DFT results

LiY(BH₄)₄ [P-42m, #111] was studied in r2SCAN+rVV10 and r2SCAN, where its Fröhlich coupling constant α for electrons equals 4.11, its polaron binding energy E_pol (electron) equals 226 meV, its conduction-band polaron mass equals 7.9 m_0 and its average ħω_LO equals 52 meV. Within r2SCAN meta-GGA, the gallium sulfide Ga₂S₃ [Imm2, #44] is found to have a shortest Ga–S bond length of 2.20 angstrom. BaCr(PO₄)₂ [C2/m, #12] (absolute temperature 300 K) was studied in r2SCAN+U, where its 3rd-order/2nd-order force ratio in percent for thermal displacements with classical statistics equals 14, its 100 × τ_4ph⁻¹/τ_total⁻¹ for heat-carrying modes equals 12 and its tunnelling contribution as a percentage of thermal conductivity equals 8. Within r2SCAN meta-GGA, the yttrium gallium silicide Y₃GaSi₃ [Imm2, #44] is found to have a ħω_p of 3.2 eV, an rms Fermi velocity √⟨v_F²⟩ of 0.49 ×10⁶ m/s, a N_↑(E_F) + N_↓(E_F) of 0.34 per eV per atom, a dimensionless electron–phonon coupling (EPC) strength λ of 0.27, a transport e-ph coupling strength (λ_tr) of 0.29 and a phonon energy at which the cumulative transport electron-phonon coupling reaches half its total of 18 meV.